## VO2F in P212121
r2SCAN+SOC results
spin splitting ΔEVB: 1 meV
conduction-band spin splitting: 10 meV

## C12H8CuIN2 in P-1, No. 2
r2SCAN+SOC results
spin splitting ΔEVB: 0.00 meV
valence-band spin-splitting strength αv: 0.00 eV Å
conduction-band spin splitting: 0.00 meV
CB spin-splitting coefficient α: 0.00 eV Å

## FrKSnO3 in C2/c, No. 15
r2SCAN+SOC results
spin splitting ΔEVB: 0.00 meV
valence-band spin-splitting strength αv: 0.00 eV Å
conduction-band spin splitting: 0.00 meV
CB spin-splitting coefficient α: 0.00 eV Å

## C16H8S3 in Pmn2_1, No. 31
r2SCAN+SOC results
spin splitting ΔEVB: 0.00 meV
conduction-band spin splitting: 0.00 meV